First-principles data

HISS run on a Ge vacancy near the interface of Al2O3 on Ge(001), 7.6 Å into the Ge from interface 1, the upper (001) face of Ge against Al2O3, at a site bonded to 4 Ge (remark: one site in one model; shallow levels aren't counted; a nearby site is lower; a lower state of another sort isn't counted) finished: stable charge with the Fermi level at the VBM of Ge = 0.00 e, stable charge with the Fermi level at the CBM of Ge = -3 e
TASK run on germanium vacancy close to the Ge(001)/SiO₂ interface, 3.4 Å into the Ge from interface 1, at a site bonded to 4 Ge (remark: one site in one model; shallow levels aren't counted) finished: stable charge with the Fermi level at the VBM of Ge = -1 e, stable charge with the Fermi level at the CBM of Ge = -2 e